Computed values

compound  space group  system  theory  result  lab value
ordered Sn0.5Ge0.5Se0.5Te0.5 (110) surface  P4mm, tetragonal  11.8 Å film  HSE06@PBE  VBM depth below vacuum 4.41 eV  -
ordered Sn0.5Ge0.5 (001) surface  Pmma, orthorhombic  18.8 Å film, hydrogen-capped  RPBE  workfunction 4.51 eV  -
SiO2  Ima2, orthorhombic  -  HSE06@PBE  computed maximum gap around the Fermi energy 7.456 eV; computed HOMO-LUMO gap 7.456 eV  SiO2 (α-quartz, P3121): band gap = 8.9 eV
Hf2TiN3  Immm  -  GGA-PBEsol  cell parameter a 3.125 Å; cell parameter along the b axis 4.412 Å; unit cell dimension c 9.353 Å; ρ 11.51 g/cm^3; average nearest-neighbor distance ⟨dNN⟩ 2.193 Å; min. internuclear distance 2.192 Å  -